Crystal	Space group	Case	Method	Result
intermetallic WPt2Ni2 (110) surface	C2/m	film thickness 9.5 Å	DFT-r2SCAN	mean nearest-neighbor separation 2.513 Å; film thickness (nucleus to nucleus) 8.432 Å; shortest interatomic distance d_min 2.457 Å
intermetallic NbPt6Ni2	-	(100) slab, slab thickness of about 11 Å, indexed in the ordered cell, Pt atoms nearest the surface replaced with Pd	DFT-PBEsol	mean nearest-neighbor separation 2.609 Å; separation of the outermost nuclei along the surface normal 9.994 Å; distance from a substituted site to the nearest host atom in the film 2.559 Å
zirconium tantalum germanide (Zr2TaGe2)	P4/mbm	(100)-oriented surface, film thickness 3.5 Å	DFT-r2SCAN	mean nearest-neighbor separation 2.752 Å; film thickness (nucleus to nucleus) 2.133 Å; shortest interatomic distance d_min 2.623 Å
Sn2Pt3SeS9	Cm	two-dimensional crystal, 1 layer thick	r2SCAN+D3(BJ)	mean nearest-neighbor separation 2.421 Å; separation of the outermost nuclei along the surface normal 3.105 Å; unit cell dimension a 3.596 Å; unit cell dimension b 30.98 Å
intermetallic YZn2Ga2 (100) surface	I4/mmm	film thickness 10.1 Å	DFT-r2SCAN	mean nearest-neighbor separation 2.622 Å; film thickness (nucleus to nucleus) 8.541 Å; shortest interatomic distance d_min 2.397 Å
CuThAsO (100) surface	P4/nmm	film thickness 5.9 Å	DFT-r2SCAN	mean nearest-neighbor separation 2.336 Å; film thickness (nucleus to nucleus) 4.232 Å; shortest interatomic distance d_min 2.212 Å
SnPb2S2Te (10-10) surface	P-3m1	film thickness 7.4 Å	DFT-HSE06	mean nearest-neighbor separation 2.738 Å; film thickness (nucleus to nucleus) 5.994 Å; shortest interatomic distance d_min 2.617 Å
Ca4BiTe2Br	I4/mmm	(100) surface, 6.3 Å film	DFT-HSE06	mean nearest-neighbor separation 3.121 Å; film thickness (nucleus to nucleus) 4.052 Å; shortest interatomic distance d_min 3.077 Å
La2AgCu	P4/mmm	(110) surface, 13.1 Å film	DFT-r2SCAN	mean nearest-neighbor separation 3.034 Å; film thickness (nucleus to nucleus) 10.68 Å; shortest interatomic distance d_min 2.942 Å
zirconium molybdenum carbide (Zr2Mo2C3)	R3m	(11-20)-oriented surface, film thickness 4.7 Å	DFT-r2SCAN	mean nearest-neighbor separation 2.087 Å; film thickness (nucleus to nucleus) 3.315 Å; shortest interatomic distance d_min 2.010 Å
intermetallic TaAu (101) surface	P4/mmm	film thickness 11.8 Å	DFT-r2SCAN	mean nearest-neighbor separation 2.813 Å; film thickness (nucleus to nucleus) 9.539 Å; shortest interatomic distance d_min 2.739 Å
In2Sb2Se3Te3	C2/m	sheet, 1 layer	r2SCAN+D3(BJ)	mean nearest-neighbor separation 2.823 Å; separation of the outermost nuclei along the surface normal 7.044 Å; unit cell dimension a 4.132 Å; unit cell dimension b 7.087 Å